DFT results

| crystal | symmetry | case | method | remark | static εr | measured |
|---|---|---|---|---|---|---|
| rhombohedral GaAlN2 (gallium aluminum nitride) | R3m, No. 160 | +2% biaxial (10-10) strain at constant perpendicular cell length | r2SCAN | - | 9 | - |
| hexagonal strontium monoxide | P63/mmc, No. 194 | - | PBEsol | - | 15 | SrO (phase not stated): static permittivity = 13.3 (ceramic, at 1 MHz) |
| LiTaIrIn | F-43m | - | PBEsol | - | 33 | - |
| trigonal cesium hexafluorotitanate(IV) | P-3m1, No. 164 | - | PBEsol | - | 9 | - |
| tetragonal Cs2Ca2AsBi | P4mm, No. 99 | - | PBEsol | doubtful | 12 | - |
| orthorhombic Al4SrBaS4Se4 | C222, No. 21 | - | PBEsol | - | 9 | - |
| orthorhombic K3F2Br | Immm, No. 71 | under uniaxial strain of +3% in the [100] direction | SG4 | - | 7 | - |
| monoclinic Na2LaBiTe4 (sodium lanthanum bismuth telluride) | P2/m, No. 10 | - | r2SCAN | - | 33 | - |
| monoclinic Cd2Si2P3As | C2, No. 5 | - | r2SCAN | - | 13 | - |
| LiNaAl2S4 | I-4 | - | PBEsol | - | 7 | - |
| tetragonal Cu4ZrS4 (copper zirconium sulfide) | I-42m, No. 121 | (110) plane strained biaxially by +0.8% | r2SCAN | - | 10 | - |
| orthorhombic YNaSeTe | I212121, No. 24 | - | r2SCAN | doubtful: it relaxed to a cell whose proportions differ from the given one's by over 8% | 10 | - |
| wolframite-type scandium orthotantalate | - | under uniaxial strain of +2% in the [100] direction | r²SCAN+D3(BJ) | - | 22 | - |
| rhombohedral Cs4HgP2 (cesium mercury phosphide) | R-3m, No. 166 | - | PBEsol | doubtful | 9 | - |
| rhombohedral barium metatitanate | - | under uniaxial strain of +1.5% in the [11-20] direction | PBEsol | - | 176 | unstrained BaTiO3 (trigonal, R3m): static permittivity = 500 (173 to 203 K, approximate, below 1e8 Hz) |
| ZnAl2Se4 | P-42m | - | PBEsol | - | 10 | - |
| orthorhombic Zn2AsN3 | Cmc21, No. 36 | - | PBEsol | - | 11 | - |
| monoclinic Na2KSbSeS3 | Cm, No. 8 | - | r2SCAN | - | 9 | - |
| Sc4Se3STe2 | C2 | +2% biaxial strain in the (010) plane | PBEsol | doubtful | 25 | - |
| monoclinic Cs2CaCd2Se4 (cesium calcium cadmium selenide) | C2/m, No. 12 | - | r²SCAN+D3(BJ)-ATM | - | 10 | - |
| triclinic InLiNa2Br2Cl4 | P1, No. 1 | - | r2SCAN | - | 6 | - |
| monoclinic ZnLiNaSiSe4 | Pc, No. 7 | - | PBEsol | - | 8 | - |
| TiO2-II | Pbcn | -1% biaxial strain in the (001) plane | r2SCAN | - | 63 | unstrained TiO2 (rutile, P42/mnm): static permittivity = 104 (ceramic, at microwave frequency) |
| monoclinic Ga2In2S2TeSe | Pm, No. 6 | - | PBEsol | doubtful | 19 | - |
| rhombohedral GaLuB2O6 | R-3, No. 148 | - | PBEsol | - | 12 | - |
| CaNb2O6 | C2/m | - | r2SCAN | - | 15 | CaNb2O6 (Pbcn): static permittivity = 22.8 (298 K, component 11, at 5-500 kHz) |
| NaHgTe | C2/m | - | PBEsol | doubtful | 15 | - |
| trigonal InSiCN | P3m1, No. 156 | - | PBEsol | - | 11 | - |
| tetragonal Hf2GeN4 | I-42d, No. 122 | under uniaxial strain of -1.2% in the [001] direction | r2SCAN | - | 27 | - |
| Be2Al2Si2P3N3 | P1 | - | PBEsol | doubtful: differences from other cells or methods may come from unequal k-meshes, smearings or other settings | 14 | - |
| monoclinic Rb2Li2ThO4 (rubidium lithium thorium oxide) | C2/m, No. 12 | - | r²SCAN+D3(BJ)-ATM | - | 12 | - |
| orthorhombic aluminium tetraoxycarbide | Cmc21, No. 36 | (001) plane strained biaxially by +0.5% | PBEsol | - | 6 | - |